{"formula": "Ga₃BP₄", "sg": "#25", "xc": "GFN1-xTB (tight binding)", "bulk modulus [GPa]": 81}
{"formula": "La3ScZn4", "sg": "P4/mmm", "xc": "DFT (PBEsol)", "calculated band gap E_g [eV]": 0.00}
{"formula": "La₄RhPtTe₂", "sg": "#10", "case": "neutral Rh-on-Te antisite defect (Rh_Te) (site 1 of 2), 32-atom cell, chemical potentials of the pure elements", "xc": "r²SCAN+SOC", "remark": "doubtful: it includes the strain energy of another functional's geometry", "energy of formation [eV]": 3.34}
{"formula": "CuAg₃V₄O₁₂", "sg": "#71", "xc": "DFT (r2SCAN)", "volumetric mass density [g/cm³]": 6.434, "average nearest-neighbor distance [angstrom]": 1.970, "lattice parameter along the a axis [angstrom]": 7.366, "length of lattice vector b [angstrom]": 7.366, "unit cell dimension c [angstrom]": 7.448, "average distance between Cu and its 4 nearest neighbours [angstrom]": 2.011}
{"formula": "Si3C4", "sg": "Imm2", "case": "B substituting for C (site 6 of 8), 12.5% B", "xc": "DFT (r2SCAN)", "electronic DOS in a window of about ±0.4 eV centered on the Fermi energy [states/eV per atom]": 0.047}
{"formula": "GeSi6C", "sg": "Pmm2", "xc": "EV93", "electronic DOS in a window of about ±0.4 eV centered on the Fermi energy [states/eV per atom]": 0.057}
{"formula": "Mg₃WO₆", "sg": "#14", "case": "Ta replacing W (Ta_W), 1 out of 4", "xc": "DFT (r2SCAN)", "lattice parameter along the a axis [angstrom]": 5.132, "length of lattice vector b [angstrom]": 5.305, "unit cell dimension c [angstrom]": 9.121, "⟨d⟩ from the doped site to its 6 NNs [angstrom]": 1.981, "volume change per atom [%]": 0.966}
{"formula": "Mg₆Ga₅N", "sg": "#167", "case": "neutral Ga-on-Mg antisite defect (Ga_Mg), 24-site supercell", "xc": "DFT (r2SCAN)", "greatest distance moved by any host atom [angstrom]": 0.154}
{"formula": "WMo₉", "sg": "#123", "case": "(110) facet, 4.4 Å slab", "xc": "HSE12", "workfunction [eV]": 4.57}
{"formula": "Y₄PdZn₂Al", "sg": "#166", "case": "(10-10) facet, 4.3 Å slab", "xc": "DFT (r2SCAN)", "calculated band gap E_g [eV]": 0.00}
{"formula": "Y₃SbO₇", "sg": "#63", "case": "Bi replacing Sb (Bi_Sb), 1 out of 4", "xc": "MACE-MPA-0 (machine-learned potential)", "substitutional energy [eV]": 2.62}
{"formula": "Ir₂RhGa₄", "sg": "#139", "case": "Ru replacing Rh (Ru_Rh), 1 out of 4", "xc": "HISS", "electronic DOS in a window of about ±0.4 eV centered on the Fermi energy [states/eV per atom]": 0.283}
{"formula": "LaCuHf₂N₄", "sg": "#63", "case": "Sr replacing La (Sr_La), 1 out of 6", "xc": "DFT (r2SCAN)", "calculated width of the largest electronic gap close to E_F [eV]": 0.439, "calculated occupied-unoccupied gap [eV]": 0.000}
{"formula": "ScCoP", "sg": "#62", "xc": "DFT (PBEsol)", "ΔH_f [eV atom⁻¹]": -1.25}
{"formula": "Hf₃GeO₈", "sg": "#121", "case": "Sc replacing Hf (Sc_Hf) (8-fold site), 1 out of 12", "xc": "HSE12s", "calculated width of the largest electronic gap close to E_F [eV]": 6.344, "calculated occupied-unoccupied gap [eV]": 0.000, "total magnetic moment per cell [μB]": 1, "largest atomic spin magnetic moment [μB]": 0.134}
{"formula": "K₂SnBr₄", "sg": "#12", "case": "(110) facet, 8.1 Å slab", "xc": "hybrid DFT (HSE06)", "ionization potential (IP) [eV]": 6.39}
{"formula": "Na2AgPO4", "sg": "I-42m", "case": "(100) surface, 9.6 Å film", "xc": "hybrid DFT (HSE06)", "calculated band gap E_g [eV]": 2.66}
{"formula": "chalcopyrite CuGaTe2", "sg": "I-42d", "case": "Cr substituting for Ga, 1 in 10", "xc": "r²SCAN+rVV10", "remark": "doubtful: it includes the strain energy of another functional's geometry", "substitutional energy [eV]": 0.96}
{"formula": "CsPdO₆I", "sg": "#149", "case": "(11-20) facet, 7.7 Å slab", "xc": "DFT (r2SCAN)", "surface formation energy [J m⁻²]": 1.06}
{"formula": "TiNb₃Ga₂", "sg": "#65", "case": "(100) facet, 10.7 Å slab", "xc": "vdW-DF2", "electronic DOS in a window of about ±0.2 eV centered on the Fermi energy [states/eV per atom]": 0.894}
{"formula": "CrIr₅", "case": "(10-10)-oriented film, thickness ≈ 12 Å, indexed as {11-20} in the underlying hexagonal cell, Ni substituted for the outermost Ir", "xc": "DFT (PBEsol)", "average nearest-neighbor distance [angstrom]": 2.523, "out-of-plane distance between the outermost atoms [angstrom]": 10.29, "separation between a replacement atom and the closest atom in the rest of the thin film [angstrom]": 2.422}
{"formula": "LiLaSn2", "sg": "Cmcm", "case": "(001) surface, 11.3 Å film", "xc": "DFT (r2SCAN)", "workfunction [eV]": 3.76}
{"formula": "UFe8Al4", "sg": "C2/m, monoclinic", "case": "neutral U antisite on the Fe site (site 1 of 2), 26-atom cell, chemical potentials of the pure elements", "xc": "DFT (r2SCAN)", "remark": "doubtful: it includes the strain energy of another functional's geometry", "energy of formation [eV]": 1.74}
{"formula": "V₃Cr₂Al", "sg": "#123", "xc": "r²SCAN-L", "electronic DOS in a window of about ±0.4 eV centered on the Fermi energy [states/eV per atom]": 0.871}
{"formula": "LiPtSn", "sg": "#216", "xc": "hybrid DFT (HSE06)", "calculated band gap E_g [eV]": 0.00}
{"formula": "Ba₂Cu₃O₄Br₂", "sg": "#69", "case": "Ga replacing Cu (Ga_Cu) (site 1 of 2), 1 out of 9", "xc": "SOGGA", "remark": "doubtful: it includes the strain energy of another functional's geometry", "substitutional energy [eV]": -2.50}
{"formula": "Ru4FeIr4", "sg": "I4/mmm", "case": "(101) surface, 13.6 Å film", "xc": "DFT (PBEsol)", "total magnetic moment per atom [μB/atom]": 0.19}
{"formula": "Cs₂AgCl", "sg": "#63", "case": "(001) facet, 14.6 Å slab", "xc": "DFT (r2SCAN)", "surface formation energy [J m⁻²]": 0.19}
{"formula": "Ba₅CaMg₄", "sg": "#123", "case": "(101) facet, 8.4 Å slab", "xc": "DFT (LDA)", "workfunction [eV]": 1.30}
{"formula": "Na₄TlI₅", "sg": "#71", "case": "(010) facet, 13.2 Å slab", "xc": "HSEsol", "E_vac − E_CBM [eV]": 1.97}
{"formula": "WCr3", "sg": "P4/mmm", "case": "neutral Cr vacancy (next to 8 Cr), 32-atom cell, W-rich", "xc": "DFT (PBEsol)", "energy of formation [eV]": 3.46}
{"formula": "Rh₂InSn", "case": "(100)-oriented film, approx. thickness: 9 Å, orientation: {110} (parent cubic basis), substitution: Ga for outermost In", "xc": "DFT (PBEsol)", "average nearest-neighbor distance [angstrom]": 2.699, "out-of-plane distance between the outermost atoms [angstrom]": 6.686, "separation between a replacement atom and the closest atom in the rest of the thin film [angstrom]": 2.736}